Zr2CrZn in P4/mmm, (110) facet, 9.2 Å slab; r2SCAN meta-GGA; average nearest-neighbor distance ⟨d_NN⟩ 2.757 Å; film thickness t from the outermost nuclear positions 7.178 Å; shortest interatomic distance 2.717 Å
HfPtGe in P31m; r2SCAN+SOC (remark: doubtful: the cell's symmetry or starting geometry may have kept it from a lower structure); N(E) within ~0.4 eV of E_F 0.355 states/eV per atom